DFT results

gaseous PCl4, name: phosphorus tetrachloride; B2GP-PLYP-D3(BJ)//ωB97X-D3(BJ) (remark: not checked against measurements); ionisation energy (vertical): 8.78 eV; adiabatic IE: 6.86 eV; electron affinity at the fixed neutral geometry: 2.38 eV; EA (adiabatic): 3.65 eV; VDE (anion): 4.53 eV